DFT results

DFT-PBEsol run on Rh at the Σ5 (310)[001] symmetric tilt grain boundary in bcc Mo, one solute atom per 0.78 nm² (remark: only its sign in r2SCAN was checked against measurements) finished: Rice-Wang change in the work of separation per solute atom (negative if embrittling) (solute left where the cleavage finds it) = -0.55 eV
DFT-r2SCAN run on V solute atom at the [1-10]-axis Σ11 symmetric tilt CSL boundary on the (113) plane of fcc Cu, 1 solute atom per 0.85 nm² (remark: only its sign was checked against measurements) finished: Rice-Wang change in the work of separation per solute atom (negative if embrittling) (solute at its most stable site on either fracture surface) = 0.01 eV, change in the work of separation per area (solute at its most stable site on either fracture surface) = 0.00 J/m²